Computed values

compound, symmetry, method, remark, ΔH_f [eV per atom]
Ir2Ru2SrBaO12, C2, BEEF-vdW, doubtful: it includes the strain energy of another functional's geometry, -1.4
intermetallic Ru2CoNi, R-3m, hybrid DFT (HSE06), doubtful: it includes the strain energy of another functional's geometry, 0.2
Zn4P2SbAs5, Cm, hybrid DFT (HSE06), doubtful: it includes the strain energy of another functional's geometry, -0.1
intermetallic Ca6Ir6AlGa2, Immm, MS1, doubtful: it includes the strain energy of another functional's geometry, -0.5
intermetallic FePtPdNi, I-4m2, BEEF-vdW, doubtful: it includes the strain energy of another functional's geometry, -0.1
InGa3Te10, Cm, r²SCAN+D3(BJ), -, -0.3
intermetallic Ir3Zn, Imm2, PET-OMat-S (machine-learned potential), -, -0.1
Pt2NiCuAl6, Cm, SevenNet-0 (machine-learned potential), -, -0.7
yttrium scandium nitride YSc2N3, Cmcm, r²SCAN+D3(BJ), -, -2.0
lithium tantalum oxide Li3TaO4, C2/m, mBEEF, doubtful: it includes the strain energy of another functional's geometry, -2.7
rhodium aluminum germanide RhAl4Ge, I4_1/amd, DFT (PBEsol), -, -0.4
intermetallic Pd2Sn3, P6_3/mmc, r²SCAN+SOC, -, -0.4